At the r²SCAN+rVV10 level, the reaction O-H* + TiCp(NMe2)3 → O-Ti(C5H5)(NMe2)2* + HNMe2 (first ligand exchange) on hydroxylated α-Al$_2$O$_3$(0001) surface bearing 15.3 bridging OH per nm² (1.37 nm² surface cell) (remark: this method missed its lab check on barriers; a lower path may exist; includes a rearrangement after desorption) shows a maximum rise in energy from any state to a later one on the full reaction and desorption profile of 1.53 eV.
According to PBEsol, the band of the Mo-N stretch of N bonded to two C and Mo (mixed with the skeletal bend at Mo bonded to three N and Si; symmetric N-C stretch of CH3 bonded to N; one mode per cell) at the reacting site after the step Si-H* + Mo(NtBu)2(NMe2)2 → Si-Mo(NtBu)2(NMe2)* + HNMe2 on Si(100)-(2×1) with the dangling bond of each dimer atom saturated by H (1.2 nm² supercell) (remark: not checked against measurements; the product may have lower forms; rough, from few k-points) has an in-plane infrared intensity I$_x$ + I$_y$ per cell of 29 km/mol.
At the r²SCAN-D4//ωB97X-D3(BJ) level, the gas-phase dissociative ionization e⁻ + Te(NEt2)(OH) → Te(NEt2) + OH⁺ + 2 e⁻ (remark: not checked against measurements) shows a thermodynamic energy threshold E$_{thr}$ at 0 K of 15.58 eV.
According to HSE06, gold substituting for silicon (Au$_\text{Si}$) in quartz (silicon dioxide) (P3$_2$21, #154) (lowest-energy structure taken separately for each charge) (remark: the supercell may bias an open shell's anisotropy; depends on the cell's size; not checked against measurements) has a defect level E(0/-1) − E$_v$, hydrostatic strain with ΔV/V₀ = -1.5% of 2.165 eV, a defect level E(0/-1) − E$_v$, hydrostatic strain with ΔV/V₀ = +1.5% of 2.093 eV, a (0/-1) charge transition level above the VBM at +2% biaxial strain in the (001) plane of 2.057 eV, a defect level E(0/-1) − E$_v$ in the most stable orientation, uniaxially stressed along [100] to -1% strain of 2.136 eV and a defect level E(0/-1) − E$_v$ in the most stable orientation, uniaxially stressed along [100] to +1% strain of 2.090 eV.
At the HISS level, Rh on In's site in bixbyite In2O3 (Ia-3) (on the In site with 6 O neighbours at a mean 2.18 Å, net spin 2 μB at charge +2 and 1 μB at charge +1) (remark: the carrier changes its orbital on the way; from an extrapolated curve; such barriers missed their lab check, and real ones can be far lower) shows a classical electron-capture energy barrier from the crossing of the configuration-coordinate curves, initial charge +2 of 0.89 eV.
According to ωB97M-V/SMD//B3LYP-D4 with 12 explicit outer waters and a learned potential's vibrations, the aqueous conversion of [Bi(C2H6NO)(C2H8NO)(H2O)4]³⁺ (pentagonal bipyramidal, singlet, ligand bound by 1 alcohol O, 1 alcohol OH and 1 amine N, protonated at amine N and coordinated alcohol O) to [Bi(C2H7NO)(C2H8NO)(OH)(H2O)3]³⁺ (octahedral, singlet, ligand bound by 1 alcohol O and 1 alcohol OH, protonated at amine N ×2 and coordinated alcohol O) (balanced by liquid water; ligand, in any protonation state: ethanolamine) (remark: not checked against measurements; unsure by about 10 kJ/mol) has a standard-state Gibbs free energy change (25 °C) of 7.0 kJ/mol.
At the LDA on r²SCAN+rVV10 geometries level, a free-standing (001) film of 6 cation layers cut from polar orthorhombic (Pca21) ZrO2 (polar axis c, 1×2 cell, with 2 × (OH⁻ added on the positive face and H⁺ added on the negative face), doped with 2 Ga for Zr and 1 O vacancy per 53 Å² cell, dopants in the middle layers) (remark: not checked against measurements; the doped film is only metastable; includes a rearrangement of a face; sensitive to the arrangement of H; its sign can depend on which middle layer the dopants took) shows a doping-induced shift of the vacuum level at the positive polar face relative to that at the negative polar face of -0.80 eV.
At the rev-vdW-DF2 level, atomic H adsorbed on Rh(211) precovered with 5.6 Cl per nm² (1.07 nm² cell) shows a nearest surface Rh distance from adsorbate H of 1.73 Å.
At the HSE06 ΔSCF level, an As atom (bonded to 1 Ga at 2.48 Å, 1 As at 2.48 Å and 1 In at 2.63 Å; 1.4 Å from the defect's centre; 1.0 Å into the In0.5Ga0.5As from the interface) at an As dangling bond (backed by one As, one Ga and one In) with added F (charge -2; at the interface) in a stack of Al$_2$O$_3$/In$_{0.5}$Ga$_{0.5}$As(001) stack (As-terminated substrate) (remark: atoms' shifts narrowly missed their lab check; one small model of the interface; the alloy is an ordered stand-in; the passivant doesn't stay bonded at the defect; the defect has rebonded away from its first site) shows an As 3d binding energy shift referenced to the average in the interior of defect-free In$_{0.5}$Ga$_{0.5}$As of -0.48 eV.
At the r²SCAN+rVV10 level, a shorted capacitor of polar (Pca21) Hf0.5Zr0.5O2 (001) between Mo(110) electrodes (8 cation planes thick, ordered alloy, bcc Mo strained to fit the film, abrupt single-domain model, polarization counted from cubic fluorite, with Zr in place of all the outermost cations at its top interface, polarized away from the top interface) (remark: not checked against measurements) shows an out-of-plane polarization at the film center normalized to the bulk value of 94 %.
According to PBEsol ΔSCF on r²SCAN+rVV10 geometries, a C atom (bonded to H and 2 C) of intact adsorbed acetylacetone (enol) on bare Si$_{0.5}$Ge$_{0.5}$(100) in the p(2×2) buckled-dimer reconstruction (coverage 0.82 × 10¹⁴ cm⁻²) (remark: not checked against measurements; one random arrangement of the alloy) has a ΔBE(C 1s) vs. C bonded to H and 2 C in Hacac(g) of -1.24 eV.
According to HSE06, V_Ga close to the coherent Al$_{0.25}$Ga$_{0.75}$N/GaN(0001) heterointerface, Al$_{0.25}$Ga$_{0.75}$N strained to GaN (1.0 Å deep in GaN from interface 1, the Ga-polar (0001) face of GaN in contact with Al$_{0.25}$Ga$_{0.75}$N, 4-fold N coordinated) (remark: one site in one model) has a total spin moment in charge state 0 of 3 Bohr magnetons, a d$_{min}$(N–N) across the vacancy, q = 0 of 3.44 Å and a Hirshfeld spin on the main spin-bearing atom, N, q = 0 of 0.69 Bohr magnetons.
According to RPBE//rev-vdW-DF2, the reaction TiCp2* → Ti(Cp)* + (Cp)* on Si-terminated C49-TiSi2(021) (axes a < c < b) (remark: the surface itself rearranges) has an activation energy (E$_a$) relative to the adsorbed reactant state of 0.58 eV.
At the LAK ΔSCF on r²SCAN geometries level, an O atom (neighbours In at 2.09 Å (which has 5 O), In at 2.10 Å (5 O), In at 2.14 Å (6 O); 2.57 Å from the defect) at interstitial H (charge -1; as H on metal; nearest metals In at 1.8 Å, In at 2.2 Å, Ga at 3.0 Å, Zn at 3.6 Å and In at 3.7 Å) in amorphous 3:2:1 indium-gallium-zinc oxide (remark: not checked against measurements; a learned potential made the glass; usually not the lowest form at this charge; includes a lasting rearrangement of the glass; without the cell's charged background, about 0.2 eV higher per unit of positive charge) shows a XPS chemical shift ΔE$_b$ of the O 1s level relative to its mean in the defect-free film of -0.79 eV.
At the LAK on r²SCAN geometries level, an In atom (bonded to 5 O; to 6 O without the defect; 2.50 Å from the defect) at an O vacancy with one H 3.0 Å away (charge -1; as H on metal; the missing O was bonded to 2 Ga and 1 Zn; the metals nearest to the vacant site are Zn at 1.8 Å, In at 2.0 Å, In at 2.5 Å, Ga at 3.3 Å and Ga at 3.5 Å) in amorphous 2:3:1 indium-gallium-zinc oxide (remark: such values missed their lab check, which had only other elements; a learned potential made the glass; metals trap two of the electrons, and in HSE06 such forms are almost never as stable as charge +1; includes a lasting rearrangement of the glass) shows a ¹¹⁵In quadrupole coupling C_Q (eQV_zz/h) of 200 MHz.
According to rev-vdW-DF2, the elementary step N$_2$H$_4$* → NH$_2$NH* + H* on NH-covered Mo(321) with 12.6 preadsorbed NH per nm² (1.11 nm² surface supercell) (remark: this method missed its lab check on clean surfaces' barriers) has an activation energy (E$_a$) relative to the adsorbed reactant state of 0.64 eV, an activation energy of the reverse reaction from the separately adsorbed products of 1.82 eV and a ΔE$_{TS}$ relative to the clean surface (gas-phase reference for both) of 0.80 eV.
According to LAK on r²SCAN geometries, a Zn atom (bonded to 4 O; to 3 O without the defect; 3.96 Å from the defect) at an O vacancy (charge 0; the missing O was bonded to 1 In and 3 Zn; nearest metals Zn at 1.7 Å, In at 2.4 Å, Zn at 2.4 Å, Zn at 2.7 Å and Zn at 3.0 Å) in amorphous indium-zinc oxide (1:2 In:Zn) (remark: such values missed their lab check; a learned potential made the glass) has a ⁶⁷Zn quadrupole coupling C_Q (eQV_zz/h) of 19.5 MHz.
At the r²SCAN+rVV10 level, the etch step *Al + *NH2 + HCl(g) → *Al-Cl + NH3(g) (HCl turning NH2 into NH3; once the site has reacted with 1 HCl) on (10$\bar{1}$0) surface of AlN with one OH bonded to each outermost aluminum atom and one H to each outermost nitrogen atom (0.93 nm² supercell) (remark: the path doesn't form the gaseous product; the surface is metastable, as it has a lower form) shows a Al-Cl distance at the transition state (a bond that the reaction forms) of 2.56 Å, a N-H distance at the transition state (a bond that the reaction forms) of 1.29 Å, a scissile Cl–H bond length in the transition structure of 1.55 Å, a transition-state N-Al bond length, shorter of the two bonds broken of 1.94 Å, a N-Al distance at the TS (longer of the two bonds cleaved) of 1.95 Å and a lower bound on the imaginary frequency of the transition state of 744 cm-1.
According to r2SCAN, W substituting for Ti at the coincidence interface of C54 TiSi2(001) with Ta-terminated WC-type TaN(0001) (substituting on the most compressed Ti site, one solute atom per 1.38 nm², matched at 7:19 surface cells, rotated by 4.2°, TaN strained by -1.2% and -1.8%, with a the shortest axis and c the longest) (remark: not checked against measurements; an idealized interface, with no sites tried inside the TaN; the host has moments that may be an artifact) has a segregation energy from substitutional solution in the TiSi$_2$ bulk (negative when the solute is bound) of -0.04 eV.
At the ωB97M-V/SMD//B3LYP-D4 level, the third transition state in the aqueous cleavage of the In-O bond of In(OH)2(H2O)-OIn(OH)2(H2O) (a cluster model of In2O3) by oxalic acid (3 further explicit waters, etchant at 1 mol/L, a path on which the metal first binds the new group; at this point: In-O breaks) shows an In-O Wiberg bond order (bond to the leaving group) of 0.09, an IAO atomic charge at the In centre of 1.60 e and a leaving-oxygen IAO charge of -0.89 e.
According to RPBE//rev-vdW-DF2, the reaction AlF2* → AlF* + F* on Pt(111) has an activation energy (E$_a$) relative to the adsorbed reactant state of 1.79 eV.
According to optB88-vdW on rev-vdW-DF2 geometries, an ordered monolayer of the thiol C8H18S (R-SH → RS* + ½ H2, R = octyl) on bare Pd(111) surface (coverage 5.09 molecules nm⁻², 1 per surface cell) (remark: not checked against measurements; r2SCAN+rVV10's magnetism here may be an artefact) has a monolayer formation energy per molecule from the uncoated substrate and the vapor (negative values favorable) of -2.22 eV.
At the HSE06 ΔSCF on r²SCAN geometries level, carbon substituting for arsenic neighboring the lithium interstitial (C$_\text{As}$–Li$_\text{i}$) in ZB gallium(III) arsenide (charge 0, atom: C with 4 Ga at 2.08 to 2.10 Å and 1 Li at 2.21 Å, part of the defect) (remark: such values missed their lab check; one k-point can split like atoms by about 0.3 eV) shows a C 1s BE shift referenced to the carbon-on-arsenic defect with charge -1 of 0.50 eV.
According to LAK on r²SCAN geometries, an O atom (bonded to 3 In; 2.39 Å from the defect) at an O vacancy holding one H (charge +1; as H on metal; the missing O was bonded to 3 In and 1 Ga; nearest metals Ga at 2.0 Å, In at 2.1 Å, In at 2.2 Å, In at 2.4 Å and In at 3.6 Å) in amorphous indium-gallium oxide (3:1 In:Ga) (remark: such values missed their lab check; a learned potential made the glass) has a C_Q (e²qQ/h) of ¹⁷O of 4.04 MHz.